DFT results

Within ωB97M-V/SMD//B3LYP-D4, the first intermediate in the aqueous oxidation of the Si-Sb bond of SiH2(OH)-SbH2 (a cluster model of antimony-doped silicon) by H2O2 with NH3 (3 further explicit waters, etchant at 1 mol/L, its parts already together, multistep oxidation; at this point: adduct) is found to have a Si-Sb Wiberg bond order (bond to the leaving group) of 0.66, an intrinsic atomic orbital (IAO) charge on the Si center of 1.07 e and an IAO charge on the leaving Sb of -0.19 e.